Computed values

B3LYP-D4/C-PCM with no outer waters run on aqueous [Ir(H2O)6]³⁺ ion, S = 0 state in an octahedral environment finished: maximum harmonic vibrational wavenumber = 3751 1/cm
B3LYP-D4/C-PCM with no outer waters run on [Fe(H2P2O7)(H2O)4]⁺(aq), octahedral, sextet, ligand bound by 2 phosphoryl O, protonated at phosphoryl O ×2; ligand, in any protonation state: pyrophosphate finished: maximum harmonic vibrational wavenumber = 3804 1/cm
B3LYP-D4/C-PCM with no outer waters run on aqueous [RuO(O2)(OH)3]⁻, trigonal bipyramidal, triplet, ligand bound by 1 O; ligand, in any protonation state: peroxide (remark: a ligand is largely a radical, so the oxidation state is only formal) finished: maximum harmonic vibrational wavenumber = 3771 1/cm
B3LYP-D4/C-PCM with no outer waters run on aqueous-phase [ZrCl3(OH)2(H2O)]−, S = 0 state in an octahedral environment finished: maximum harmonic vibrational wavenumber = 3840 1/cm
B3LYP-D4/C-PCM with no outer waters run on water-solvated [Ni(C2H4NO2)2(H2O)2] complex, octahedral, triplet, ligand bound by 2 amine N and 2 carboxyl O; ligand, in any protonation state: glycinate finished: maximum harmonic vibrational wavenumber = 3830 1/cm
B3LYP-D4/C-PCM with no outer waters run on aqueous C4H5NO4²⁻, singlet; ligand, in any protonation state: iminodiacetate finished: maximum harmonic vibrational wavenumber = 3531 1/cm
B3LYP-D4/C-PCM with no outer waters run on aqueous [Al(C6H4O2)(OH)(H2O)3], octahedral, singlet, ligand bound by 2 phenolic O; ligand, in any protonation state: catecholate finished: maximum harmonic vibrational wavenumber = 3848 1/cm
B3LYP-D4/C-PCM with no outer waters run on [Sr(C5H7O2)(H2O)6]⁺(aq), dodecahedral, singlet, ligand bound by 2 carbonyl O; ligand, in any protonation state: acetylacetonate finished: maximum harmonic vibrational wavenumber = 3854 1/cm